First-principles data

When Hf4Ti4Ni3Pd (space group #6) is calculated with r2SCAN+rVV10, the E_f is -0.35 eV atom⁻¹.
When MnTi2S4 (space group #12) is calculated with PET-OMat-S (machine-learned potential), the E_f is -1.21 eV atom⁻¹.
We ran PBEsol on Ag2CuSnTe4 (space group #121) and found that its E_f is -0.06 eV atom⁻¹.
We ran r2SCAN on MgY2Ni (space group #123) and found that its E_f is -0.23 eV atom⁻¹.
When TaAlB (space group #63) is calculated with r2SCAN+SOC (remark: doubtful: it includes the strain energy of another functional's geometry), the E_f is -0.55 eV atom⁻¹.
We ran PBEsol on Pt4Ag2Se3S3 (space group #156) and found that its E_f is -0.32 eV atom⁻¹.
We ran PBEsol on YTaN2 (space group #166) and found that its E_f is -1.56 eV atom⁻¹.
We ran r2SCAN on Tl2VCl6 (space group #225) and found that its E_f is -1.34 eV atom⁻¹.
When In8Ge2Sb4SeS (space group #38) is calculated with PET-OMat-S (machine-learned potential), the E_f is -0.15 eV atom⁻¹.
When PdPt2Sb2 (space group #166) is calculated with HSE06 (remark: doubtful: it includes the strain energy of another functional's geometry), the E_f is -0.55 eV atom⁻¹.
When ZrW4Mo5 (space group P4/mmm) is calculated with rev-vdW-DF2 (remark: doubtful: it includes the strain energy of another functional's geometry), the E_f is -0.02 eV atom⁻¹.
We ran r2SCAN on Mg3ZrCu4 (space group #166) and found that its E_f is -0.08 eV atom⁻¹.